Computed values

sp²-bonded amorphous BN with a single Ir interstitial, charge -1, mean over cells' lowest sites / r²SCAN (remark: this method missed its lab check; the glass is a bond-switching model) / distance from Ir to its nearest neighbor 1.98 Å
Ir atom dissolved interstitially in amorphous AlN, charge +1, mean over cells' lowest sites / r²SCAN (remark: this method missed its lab check; a learned potential made the glass) / distance from Ir to its nearest neighbor 2.00 Å
Ir atom dissolved interstitially in amorphous Y₂Si₂O₇, charge 0, mean over cells' lowest sites / r²SCAN (remark: this method missed its lab check; a learned potential made the glass) / distance from Ir to its nearest neighbor 2.00 Å